First-principles data

crystal, space group, system, theory, remark, result
pristine copper (111) substrate, -, "C atom (in C4H10AlO; bonded to 3 H and Al) of the adsorbed product of the step AlMe2(OiPr) → AlMe(OiPr)* + Me*, coverage 1.14 per nm²", PBEsol ΔSCF on r²SCAN+rVV10 geometries, "its lab check passed, but had no case like this; the product may have lower forms; the hole is probably overscreened in this small cell", "core-level C 1s binding energy (from the Fermi level, calibrated to one measured line) 283.72 eV"
α-cristobalite SiO₂(101) surface with 4.9 single silanol groups per nm², -, "band of the Si-O stretch of OH bonded to Si (mixed with the motion of the slab's own bonds; one mode per cell) at the reacting site before the step O-HfCl3* + H2Se → O-HfCl2(SeH)* + HCl (earlier: HfCl4 binds at O-H and loses Cl as HCl), 1.6 nm² cell", r²SCAN+rVV10, not checked against measurements, "infrared intensity (per cell, field normal to the surface) 10 km/mol"
"hydroxylated hexagonal La2O3(0001), with 10.0 OH per nm²", -, "O atom (bonded to H and C, and to La of the surface; donating an H bond to O) of intact adsorbed HCOOH, coverage 0.83 per nm²", r²SCAN+rVV10, "one of several forms of this termination; the surface is metastable, as it has a lower form; at best metastable, as a reacted form is lower; a bond of the surface opens", bond length O-H 0.99 Å; bond length O-C 1.45 Å; bond length O-La (to the surface) 2.64 Å; hydrogen-bond length from H to its acceptor (donated to O) 1.73 Å; height above the adsorbate-free surface's top heavy atom 0.7 Å
MgZn3Se4, P-43m, "Ru on Mg's site, an ordered alloy", r²SCAN with HSE06 band edges, -, highest stable charge 2 e; lowest stable charge -1 e
breaking of the germanium-germanium bond in GeH(OH)₂-GeH₃ (a molecular model of germanium) by the NH₂O⁻ ion in water, -, "3 further explicit waters, etchant at 1 mol/L, associative path", r²SCAN-D4/SMD//B3LYP-D4, "this method missed its lab check; no saddle was found, so a constrained structure stands in for it", "Gibbs energy of the first transition state relative to the separated reactants (Ge-O forms, 25 °C) 15.8 kJ/mol"
wurtzite AlN, P63mc, "Ta on Al's site, charge 0, spin 1, about C3v symmetry, nucleus: Al with 4 N at 1.86 to 1.90 Å, 3.19 Å from the atom with the most spin, mean of 6 alike", DD-PBE0 on HSE06 geometries, -, quadrupole coupling eQVzz/h of ²⁷Al -1.91 MHz; net spin on the atom (in its Voronoi cell) 0.014 electrons
Al3Sc, Pm-3m, "L12 structure, in compression along [110], other stresses relaxed", RPBE, past the first instability in r2SCAN, true compressive stress (at 30% compressive strain) 188.7 GPa
titanium nitride (TiN), Fm3̄m, "[112̄]-oriented open step on the nitrogen-terminated (111) face, unreconstructed, one layer high, from the vicinal (243) surface with terraces 8.9 Å wide, second lowest-energy edge termination in PBEsol at midway chemical potentials, whose least coordinated atom is N with 2 neighbours, stoichiometric", LDA on rescaled PBEsol geometries, such dipoles came out smaller than the few measured ones, step dipole moment per period (positive if it lowers the work function) 0.710 D
a-In-Ga-O (cation ratio In:Ga = 1:5), -, "Ga atom (bonded to 4 O; 3.87 Å from the defect) at interstitial H (charge -1; as H on metal; nearest metals Ga at 1.5 Å, In at 2.3 Å, Ga at 2.3 Å, Ga at 3.5 Å and Ga at 3.5 Å)", r²SCAN, "not checked against measurements; a learned potential made the glass; usually not the lowest form at this charge; includes a lasting rearrangement of the glass; without the cell's charged background, about 0.2 eV higher per unit of positive charge; with the core hole its sign may differ", initial-state Ga 1s binding-energy shift (relative to its element's mean in the defect-free film) -0.12 eV; initial-state Ga 1s binding-energy shift (relative to the same atom without the defect) -0.14 eV
polar orthorhombic hafnium oxide, Pca2₁, "substitutional C impurity at the O site, on the O site with 4 Hf neighbours at a mean 2.18 Å, net spin 1 μB at charge +3 and 0 μB at charge +2", DD-r²SCAN, it has rearranged away from the named sites; such values missed their lab check, "relaxation energy (charge +3, from the geometry of charge +2) 1.25 eV; Huang Rhys factor (charge +3, from the geometry of charge +2) 35; effective phonon energy (charge +3, along the +3/+2 configuration coordinate) 31 meV; relaxation energy (charge +2, from the geometry of charge +3) 1.21 eV; Huang Rhys factor (charge +2, from the geometry of charge +3) 35; effective phonon energy (charge +2, along the +3/+2 configuration coordinate) 30 meV"
cyclo-CCH₂CHCHCCH₂CHCH adsorbed on Rh(100), -, -, optB88-vdW//rev-vdW-DF2, the same calculation in rev-vdW-DF2 missed its lab check, formation energy (against CH4(g) and H2(g)) 6.68 eV
reaction Ir(MeCp)(cod)* + O* → Ir(cod)* + cyclo[C(CH3)(O)CHCHCHCH]* on Ir(111) precovered with 7.4 O per nm², -, "1.61 nm² cell, cod: 1,5-cyclooctadiene", r²SCAN+rVV10//rev-vdW-DF2, "the same calculation in rev-vdW-DF2 missed its lab check on clean surfaces' barriers; includes a transfer of charge that depends on the cell, and is probably overstated; the barrier may be too high, as the path starts above the reactants' lowest state; the path may rise further; only an estimate, as no saddle converged", activation barrier from the separately adsorbed reactants 2.82 eV